niobium disilicide [P6222], Nb_Si–V_Si defect complex | RPBE (remark: the same calculation in r2SCAN missed its lab check on diffusion in compounds) | effective formation energy (stoichiometric crystal at 300 °C) 4.02 eV
Al vacancy on Al/Mo-terminated A15 Mo3Al(100), ideal bulk truncation, energetically most favorable termination | RPBE (remark: not checked against measurements; this ideal face wouldn't be stable in equilibrium) | effective formation energy (against the bulk, stoichiometric crystal at 300 °C) 2.17 eV
vanadium disilicide [P6222], vacancy on the Si sublattice | DFT (r2SCAN) (remark: this method missed its lab check on diffusion in compounds) | effective formation energy (stoichiometric crystal at 300 °C) 2.16 eV
Re2Al [I4/mmm], Re-Al divacancy | DFT-PBEsol (remark: the same calculation in r2SCAN missed its lab check on diffusion in compounds) | effective formation energy (stoichiometric crystal at 300 °C) 5.62 eV
atomic Al adsorbed on an L1_2 Al3Sc(100) slab ending in a mixed Al–Sc layer, ideal bulk truncation, energetically most favorable termination | DFT-PBEsol (remark: not checked against measurements) | effective formation energy (against the bulk, stoichiometric crystal at 300 °C) 1.28 eV
adsorbed Si atom on I4/mmm Pt2Si(110) with Si termination, ideal bulk truncation, energetically most favorable termination | DFT (r2SCAN) (remark: not checked against measurements) | effective formation energy (against the bulk, stoichiometric crystal at 300 °C) 1.72 eV
pentamolybdenum trisilicide [I4/mcm], Mo_Si–V_Si defect complex | RPBE (remark: the same calculation in r2SCAN missed its lab check on diffusion in compounds) | effective formation energy (stoichiometric crystal at 300 °C) 2.27 eV
the Si adatom on Mo/Si-terminated A15 Mo3Si(100), ideal cut, lowest-energy termination | DFT-PBEsol (remark: not checked against measurements) | effective formation energy (against the bulk, stoichiometric crystal at 300 °C) 0.76 eV
calcium disilicide [R-3m], Ca_Si–V_Si defect complex | RPBE (remark: the same calculation in r2SCAN missed its lab check on diffusion in compounds) | effective formation energy (stoichiometric crystal at 300 °C) 2.45 eV
lanthanum disilicide [I41/amd], La_Si–V_Si defect complex | DFT (r2SCAN) (remark: this method missed its lab check on diffusion in compounds; uses lower magnetic states in which it wasn't relaxed) | effective formation energy (stoichiometric crystal at 300 °C) 4.48 eV
Ta2Si [I4/mcm], Ta-Si divacancy | DFT (r2SCAN) (remark: this method missed its lab check on diffusion in compounds) | effective formation energy (stoichiometric crystal at 300 °C) 5.27 eV
AuAl [P21/m], Al vacancy, cell with β = 92° | DFT-PBEsol (remark: the same calculation in r2SCAN missed its lab check on diffusion in compounds) | effective formation energy (stoichiometric crystal at 300 °C) 0.91 eV
titanium monosilicide [Pnma], Si_Ti–V_Ti defect complex | DFT (r2SCAN) (remark: this method missed its lab check on diffusion in compounds; its lowest form is 2 × Ti vacancy plus Si interstitial; uses lower magnetic states in which it wasn't relaxed) | effective formation energy (stoichiometric crystal at 300 °C) 5.70 eV
TaSi2 [P6222], Ta vacancy | DFT (r2SCAN) (remark: this method missed its lab check on diffusion in compounds) | effective formation energy (stoichiometric crystal at 300 °C) 2.00 eV
Al adatom on Al/Cu-terminated D513 Cu2Al3(11-20), ideal bulk-truncated surface | RPBE (remark: not checked against measurements; this ideal face wouldn't be stable in equilibrium) | effective formation energy (against the bulk, stoichiometric crystal at 300 °C) -0.11 eV
Si vacancy on the Si-terminated (101) surface of MnP-type NiSi, surface atoms displaced to the lowest-energy structure found in the as-cut cell | RPBE (remark: not checked against measurements; this form of the face wouldn't be stable in equilibrium) | effective formation energy (against the bulk, stoichiometric crystal at 300 °C) 0.50 eV
Al3 Ru2 [I4/mmm], Ru_Al–V_Al defect complex | DFT-PBEsol (remark: the same calculation in r2SCAN missed its lab check on diffusion in compounds; its lowest form is Ru vacancy plus 2 × Ru on Al's site; uses lower magnetic states in which it wasn't relaxed) | effective formation energy (stoichiometric crystal at 300 °C) 3.32 eV
NiSi2 [Fm-3m], Si vacancy | DFT (r2SCAN) (remark: this method missed its lab check on diffusion in compounds; which defect holds an off-stoichiometry is unsure) | effective formation energy (stoichiometric crystal at 300 °C) 0.61 eV
ruthenium monosilicide [Pm-3m], native Si interstitial | DFT-PBEsol (remark: not checked against measurements) | effective formation energy (stoichiometric crystal at 300 °C) 6.39 eV
adsorbed Si atom on B20 RhSi(111) with Si termination, ideal bulk truncation, energetically most favorable termination | RPBE (remark: not checked against measurements; this ideal face wouldn't be stable in equilibrium) | effective formation energy (against the bulk, stoichiometric crystal at 300 °C) 0.81 eV
Al1 Os1 [Pm-3m], native Al interstitial | DFT (r2SCAN) (remark: not checked against measurements; uses lower magnetic states in which it wasn't relaxed) | effective formation energy (stoichiometric crystal at 300 °C) 5.88 eV
dizirconium silicide [I4/mcm], native Si interstitial | DFT (r2SCAN) (remark: not checked against measurements) | effective formation energy (stoichiometric crystal at 300 °C) 3.95 eV
silicon adatom on a (100)-oriented, Si-terminated surface of FeB-structure HfSi, ideal bulk truncation, energetically most favorable termination | DFT-PBEsol (remark: not checked against measurements; this ideal face wouldn't be stable in equilibrium) | effective formation energy (against the bulk, stoichiometric crystal at 300 °C) -0.28 eV
Al2 Sc1 [Fd-3m], vacancy on the Al sublattice | DFT-PBEsol (remark: the same calculation in r2SCAN missed its lab check on diffusion in compounds) | effective formation energy (stoichiometric crystal at 300 °C) 1.51 eV
Ru2Si [Pnma], interstitial Si | DFT (r2SCAN) (remark: not checked against measurements) | effective formation energy (stoichiometric crystal at 300 °C) 2.96 eV
Al1 Zr1 [Cmcm], Zr_Al–V_Al defect complex | DFT-PBEsol (remark: the same calculation in r2SCAN missed its lab check on diffusion in compounds) | effective formation energy (stoichiometric crystal at 300 °C) 2.94 eV
Si adatom on Si-terminated W5Si3-type W5Si3(110), surface atoms displaced to the lowest-energy structure found in the as-cut cell | DFT-PBEsol (remark: not checked against measurements) | effective formation energy (against the bulk, stoichiometric crystal at 300 °C) 0.92 eV
hafnium disilicide [Cmcm], vacancy on the Hf sublattice | DFT (r2SCAN) (remark: this method missed its lab check on diffusion in compounds) | effective formation energy (stoichiometric crystal at 300 °C) 0.63 eV
trinickel silicide [Pm-3m], Ni_Si–V_Si defect complex | DFT-PBEsol (remark: the same calculation in r2SCAN missed its lab check on diffusion in compounds; uses lower magnetic states in which it wasn't relaxed) | effective formation energy (stoichiometric crystal at 300 °C) 3.47 eV
single Hf adatom on D022-Al3Hf(001) with Al termination, surface atoms displaced to the lowest-energy structure found in the as-cut cell | DFT (r2SCAN) (remark: not checked against measurements; its lowest form is Hf on Al's site plus Al adatom; uses lower magnetic states in which it wasn't relaxed) | effective formation energy (against the bulk, stoichiometric crystal at 300 °C) 0.73 eV
lanthanum vacancy defect on the La-terminated (100) surface of Al2La (Strukturbericht C15), ideal bulk truncation, energetically most favorable termination | DFT-PBEsol (remark: not checked against measurements; this ideal face wouldn't be stable in equilibrium) | effective formation energy (against the bulk, stoichiometric crystal at 300 °C) 0.09 eV
PtAl [P213], Al vacancy | RPBE (remark: the same calculation in r2SCAN missed its lab check on diffusion in compounds) | effective formation energy (stoichiometric crystal at 300 °C) 1.47 eV